First-principles data

| Compound | Space group | System | Method | Remark | Result |
|---|---|---|---|---|---|
| substrate-free graphene | - | one impact of a neutral 5 eV Cl atom, incident along the normal, aimed at a point 0.1 Å from the highest C atom, on a line that passes 0.10 Å from C at the top and 1.36 Å from C at the top, slab at 0 K | r²SCAN molecular dynamics | an atom too slow to escape was removed all the same; one trajectory, not a mean | residual kinetic energy of the retained atoms when the run ends at 164 fs 3.47 eV; increase in potential energy at the end of the 164 fs run 1.34 eV; E_diss (damping into the surrounding solid, end of the 164 fs run) 0.31 eV |
| CH2OH adsorbed on (CH3)3CN-precovered Mo(321) with 3.0 (CH3)3CN per nm² | - | 1.67 nm² of surface per periodic cell | rev-vdW-DF2 | the layer has a lower arrangement that the search missed; the search may have missed a lower arrangement of the layer | shortest C–Mo bond length between adsorbate and surface 2.33 Å; shortest O–Mo bond length between adsorbate and surface 2.20 Å; longest C-H bond length in the adsorbate 1.11 Å; d(C–O) in the adsorbate 1.48 Å; d(O–H) in the adsorbate 1.00 Å |
| amorphous In2O3 | - | reaction In-O + HBr → In-Br + H-O of one molecule with one In-O bond, at one 2.19 Å bond picked as typical, with the attacked In bonded to 6 O, and the leaving O to 4 In at angles of 97°, 98° and 99° to the bond | r²SCAN+rVV10 | this method missed its lab check on reaction energies; a learned potential made the glass; other bonds change too; the search is unsure in glasses with a metal; the molecule falls apart with no barrier | product-state energy with the free molecule plus empty glass as the zero of energy (negative = more stable) 1.05 eV |
| Re | P63/mmc | substrate-free layer, 0.42 nm thick, parallel to the (10-11) plane, 4-atomic-layer slab, Re termination on both sides, each cut 0.35 Å above the adjacent layer, 300 K, current ∥ [1-210] | r2SCAN | not checked against measurements | ballistic conductance per width G/W at -0.2 eV relative to the Fermi level 10.5 G₀/nm; ballistic conductance per width G/W at -0.1 eV relative to the Fermi level 8.96 G₀/nm; ballistic conductance per width G/W at +0.1 eV relative to the Fermi level 6.88 G₀/nm; ballistic conductance per width G/W at +0.2 eV relative to the Fermi level 9.23 G₀/nm |
| CH4(ads) on a-Ta2O5, OH site density 4.7 /nm² | - | adsorbed as the whole molecule, 0.79 per square nanometre | r²SCAN+rVV10 | not checked against measurements; one small patch, and a learned potential made the glass; the surface is metastable, as it has a lower form | adsorption energy E_ads (negative = exothermic) -0.26 eV |
| Si–N bond cleavage in the silicon nitride cluster model Si(OH)2F-NHSiH3 by HF with H3PO4 in aqueous solution | - | associative alternative to the most favorable pathway found, 1 M etchant as a preformed complex, 3 added explicit waters | ωB97M-V/C-PCM//B3LYP-D4 | this method missed its lab check; ωB97M-V's Si-N barriers are far below those from measured etch rates | ΔG‡(25 °C, largest rise from reactants or any earlier minimum) 68.3 kJ mol⁻¹ |
| W-site Co substitution at the coincidence interface joining tetragonal WSi2(110) to Si-terminated 3C-SiC(111) | - | minimum-energy site, areal solute density 1/0.71 nm⁻², commensurate 4:9 surface cells, θ = 0.2°, ε(SiC) = -1.7%, -2.5% | r2SCAN | an idealized interface, with no sites tried inside the SiC | distance from the Co solute to the nearest Si atom 2.43 Å; distance from the Co solute to the nearest W atom 3.05 Å; Bader charge of solute Co -0.42 e; Hirshfeld magnetic moment of the cobalt solute 0.00 Bohr magnetons; V_Vor(Co solute) 13.2 Å³ |
| amorphous InGaZnO4 with a surface OH density of 6.9 nm⁻² | - | band of the O-H stretch of hydrogen-bonded OH bonded to Ga and In (one mode per cell) at the reacting site before the step O-H* + WF6 → O-WF5* + HF, cell covering 1.2 square nanometres | r²SCAN+rVV10 | one small patch, and a learned potential made the glass | d_avg of the bonds involved in the stretching mode 0.983 Å; longitudinal interatomic force constant (Cartesian IFC) of the bond 40.0 eV/Å²; length of the H···O hydrogen bond 1.81 Å |